[r²SCAN on HSE06 geometries] 4H-CSi, C-site N complexed with C-site P, 4H polytype, charge +1, spin 1/2, on the hexagonal site of C and the hexagonal site of C, about C1 symmetry, nucleus: C with 4 Si at 1.85 to 1.89 Å, 1.85 Å from the atom with the most spin (remark: sensitive to the k-mesh; in a test radical the isotropic part was over 25% off the all-electron value): isotropic ¹³C hyperfine coupling a = 59.1 MHz, axial ¹³C hyperfine coupling b (A∥ = a + 2b) = 2.17 MHz